Calculated properties

amorphous InGaZnO4 of low density (4.75 g/cm³), In atom (neighbours O at 2.07, 2.08, 2.10, 2.17 and 2.24 Å; nearest metal Ga at 2.92 Å; 2.35 Å from the defect) at an O vacancy (charge +1; the missing O was bonded to 3 In; nearest metals In at 2.0 Å, In at 2.2 Å, In at 2.3 Å, Ga at 3.3 Å and Ga at 3.7 Å); r²SCAN (remark: not checked against measurements; a learned potential made the glass; this method's Ga and In couplings were 30 to 70% too small in two measured radicals; the isotropic part lacks core polarization; this form is never the stable one in HSE06); isotropic part of the ¹¹⁵In hyperfine tensor: 287 MHz; smallest-magnitude principal value of the ¹¹⁵In hyperfine tensor: 278 MHz; second-strongest principal hyperfine coupling to the indium-115 nucleus: 280 MHz; principal value of A(¹¹⁵In) with the largest magnitude: 303 MHz